Calculated properties

Ti2WRu4Co (C2/m)
functional: r²SCAN
Ti-site bond length averaged over the 12 nearest neighbours: 2.724 Å